- Li₂CN₂ (101) on TiO₂ (101) [P4₂/mnm]: r²SCAN+rVV10 interfacial work of separation 0.939 J m-2, shortest film–substrate distance 1.86 Å, interface dipole Δ -1.62 eV
- ZnSe (110) on CaO (100): r²SCAN+rVV10 interfacial work of separation 0.440 J m-2, shortest film–substrate distance 1.96 Å, interface dipole Δ 1.51 eV
- LaOCl (001) on CaHI (001): r²SCAN+rVV10 interfacial work of separation 0.338 J m-2, shortest film–substrate distance 3.79 Å, interface dipole Δ 0.259 eV
- Pnma SrGd2O4(001) on F-43m GaAs(110): r²SCAN+rVV10 interfacial work of separation 0.758 J m-2, shortest film–substrate distance 1.89 Å, interface dipole Δ -1.58 eV
- Fm-3m NaCl(100) on Fm-3m CaS(100): r²SCAN+rVV10 interfacial work of separation 0.813 J m-2, shortest film–substrate distance 2.78 Å, interface dipole Δ -0.589 eV
- P2/c InNbO4(010) on P21 Te2O5(001): r²SCAN+rVV10 interfacial work of separation 1.13 J m-2, shortest film–substrate distance 2.10 Å, interface dipole Δ -0.309 eV
- tetragonal YSi₂ (001) on TiCoSb (110): r²SCAN+rVV10 (remark: this method failed a lab check: work of separation) interfacial work of separation 2.69 J m-2
- Ta₂N (0001) on 4H SiC (101̄0), coincidence cell 2: r²SCAN+rVV10 (remark: this method failed a lab check: work of separation) interfacial work of separation 4.56 J m-2
- LiBr (100) on Bi₂O₂Se (101): r²SCAN+rVV10 interfacial work of separation 0.346 J m-2, shortest film–substrate distance 1.85 Å, interface dipole Δ 0.663 eV
- P42/mnm MgF2(110) on P63/m Si3N4(11-20): r²SCAN+rVV10 interfacial work of separation 1.59 J m-2, shortest film–substrate distance 1.71 Å, interface dipole Δ -0.363 eV
- P-3m1 Nd2O2Se(0001) on P-3m1 HfS2(0001): r²SCAN+rVV10 interfacial work of separation 0.372 J m-2, shortest film–substrate distance 2.90 Å, interface dipole Δ -0.359 eV
- P4/nmm AgLaOS(001) on Amm2 BaTiO3(100): r²SCAN+rVV10 interfacial work of separation 1.30 J m-2, shortest film–substrate distance 2.20 Å, interface dipole Δ 2.19 eV
- Fm-3m Pd(111) on Cmc21 MoP2(010): r²SCAN+rVV10 interfacial work of separation 3.07 J m-2, shortest film–substrate distance 2.17 Å, junction contact potential 0.471 eV
- TmOI (001) on Ba₂ZrO₄ (001): r²SCAN+rVV10 interfacial work of separation 0.277 J m-2, shortest film–substrate distance 3.61 Å, interface dipole Δ 0.0378 eV
- NaCl (110) on CaNb₂O₆ (100): r²SCAN+rVV10 interfacial work of separation 1.01 J m-2, shortest film–substrate distance 2.17 Å, interface dipole Δ 3.38 eV
- Au (111) on NaI (100), coincidence cell 2: r²SCAN+rVV10 (remark: this method failed a lab check: work of separation) interfacial work of separation 0.488 J m-2
- monoclinic Al₂O₃ (100) on AlAs (100): r²SCAN+rVV10 interfacial work of separation 0.714 J m-2, shortest film–substrate distance 1.90 Å, interface dipole Δ -1.61 eV
- SrSe (100) on CaAgAs (101̄0): r²SCAN+rVV10 interfacial work of separation 0.805 J m-2, shortest film–substrate distance 2.92 Å, interface dipole Δ -1.49 eV
- Cu₂CdSnTe₄ (001) on PbS (100): r²SCAN+rVV10 interfacial work of separation 0.563 J m-2, shortest film–substrate distance 2.27 Å, interface dipole Δ 0.709 eV
- ZrNi₃ (101̄0) on monoclinic HfO₂ (101̄): r²SCAN+rVV10 (remark: this method failed a lab check: work of separation) interfacial work of separation 2.36 J m-2
- ZnPdF₆ (011̄2) on 4H SiC (112̄0): r²SCAN+rVV10 interfacial work of separation 3.45 J m-2, shortest film–substrate distance 1.44 Å, interface dipole Δ 2.65 eV
- Ni (100) on ScTaO₄ (010): r²SCAN+rVV10 (remark: this method failed a lab check: work of separation) interfacial work of separation 1.56 J m-2
- Al (111) on P₂O₅ (100): r²SCAN+rVV10 (remark: this method failed a lab check: work of separation) interfacial work of separation 0.152 J m-2
- rock-salt NbN (100) on NbPd₃ (001): r²SCAN+rVV10 interfacial work of separation 3.10 J m-2, shortest film–substrate distance 2.07 Å, junction contact potential -1.50 eV